Computed values

orthorhombic AuAgSe [Cmme]; a calculation of effective masses (r2SCAN on HSE06's structure, without spin-orbit coupling); average hole effective mass: 0.39 m0; conduction-band density of states effective mass: 0.29 m0; minimum directional electron effective mass: 0.14 m0; m*_e along the heaviest axis: 1.41 m0; energy of the next band above the CBM at the same k-point, relative to the CBM: 1.11 eV; m*_DOS,h: 0.48 m0